Simulation summary

| Formula | Space group | System | Method | Remark | Result | measured |
|---|---|---|---|---|---|---|
| tetragonal rutile tin dioxide | - | - | LAK | without LO-TO splitting | top optical phonon 762 cm-1 | highest zone-centre phonon = 776 cm⁻¹ (rutile, B2g Raman) |
| tetragonal GeInSbTe4 | I-4m2 | same cell size and shape as GeBiSbTe4 | LDA | doubtful | density of states within about 0.2 eV of the Fermi level 0.346 states/eV per atom | - |
| Ag<sub>2</sub>Na | Fd-3m | - | PBEsol | - | energy of formation -0.1 eV/atom | - |
| In2AlP2As | I-4m2 | - | MACE-MPA-0 (machine-learned potential) | - | shear modulus (Hill average) 30.49 GPa; Young's modulus (Hill average) 80.12 GPa; elastic constant C11 122.7 GPa; elastic constant C12 33.19 GPa; elastic constant C13 58.38 GPa; elastic constant C33 100.1 GPa | - |
| SnTiBa<sub>2</sub>O<sub>6</sub> | Fm-3m | - | PBE | without LO-TO splitting | top optical phonon 717 cm-1 | - |
| GaScN<sub>2</sub> | P2/m | - | PBEsol | - | volume 10 Å³/atom | - |
| MoVN<sub>2</sub> | R-3m | - | PBEsol | - | density of states within about 0.2 eV of the Fermi level 0.806 states/eV per atom; mean Fermi velocity 4.009 10⁵ m/s | - |
| cubic cesium zirconium iodide | - | - | AM05 | - | calculated smallest direct gap 1.719 eV | - |